DFT results

Calculations on the gas-phase electron-impact dissociative ionization TeHI + e⁻ → I⁺ + TeH + 2e⁻ with CCSD(T)//ωB97X-D3(BJ) (remark: not checked against measurements) yield a thermochemical threshold energy at 0 K of 11.77 eV.
Calculations on the gas-phase dissociative electron attachment e⁻ + 1-C6H12 → CH3CH2CHCH2CHCH2⁻ + H (parent molecule: 1-hexene) with PBE0-D3(BJ)//ωB97X-D3(BJ) (remark: not checked against measurements) yield a thermochemical threshold energy at 0 K of 3.99 eV.
Calculations on dissociative ionization of gas-phase BH₃(CO) by electron impact to give BH₂(CO)⁺ + H + 2e⁻ with r2SCAN-D4//ωB97X-D3(BJ) (remark: not checked against measurements) yield a thermochemical threshold energy at 0 K of 12.14 eV.
Calculations on the Br-loss channel forming AsCl⁻ in DEA to gaseous AsClBr with ωB97M-V//ωB97X-D3(BJ) (remark: not checked against measurements) yield a thermochemical threshold energy at 0 K of 1.23 eV.
With PBE0-D3(BJ)//ωB97X-D3(BJ), we obtain for the gas-phase dissociative ionization e⁻ + SiHBr3 → SiBr3 + H⁺ + 2 e⁻ (remark: not checked against measurements) a thermochemical threshold energy at 0 K of 17.16 eV.
Calculations on the gas-phase ion-pair formation e⁻ + imidazole → C3H3N2⁺ (SMILES C1=CN=C[N]1) + H⁻ + e⁻ with r2SCAN-D4//ωB97X-D3(BJ) (remark: not checked against measurements) yield a thermochemical threshold energy at 0 K of 13.16 eV.
Calculations on the PF₃⁺ + RhH(PF₃) + 2e⁻ fragmentation channel of gas-phase RhH(PF₃)₂ under electron impact with ωB97M-V//ωB97X-D3(BJ) (remark: not checked against measurements) yield a thermochemical threshold energy at 0 K of 12.85 eV.
Calculations on the dissociation of an isolated GaCl(PH₃) molecule into Ga(PH₃) and Cl⁻ upon capture of a free electron with CCSD(T)//ωB97X-D3(BJ) (remark: not checked against measurements) yield a thermochemical threshold energy at 0 K of 1.14 eV.
With B2GP-PLYP-D3(BJ)//ωB97X-D3(BJ), we obtain for the gas-phase dissociative electron attachment e⁻ + SnMe3(CH2SiMe3) → SnMe2(CH2SiMe3)⁻ + CH3 (remark: not checked against measurements) a thermochemical threshold energy at 0 K of 1.16 eV.
Calculations on the gas-phase electron-impact dissociative ionization GeF₂Cl₂ + e⁻ → Cl⁺ + GeF₂Cl + 2e⁻ with r2SCAN-D4//ωB97X-D3(BJ) (remark: not checked against measurements) yield a thermochemical threshold energy at 0 K of 16.88 eV.
Calculations on the electron-impact fragmentation of Zn(SiH₃)₂ gas into the positive ion Zn(SiH₃)⁺ and the negative ion SiH₃⁻ with PBE0-D3(BJ)//ωB97X-D3(BJ) (remark: not checked against measurements) yield a thermochemical threshold energy at 0 K of 8.33 eV.
Calculations on the gas-phase ion-pair formation e⁻ + CF3COMe → CF3CO⁻ + CH3⁺ + e⁻ (parent molecule: 1,1,1-trifluoroacetone) with ωB97M-V//ωB97X-D3(BJ) (remark: not checked against measurements) yield a thermochemical threshold energy at 0 K of 11.96 eV.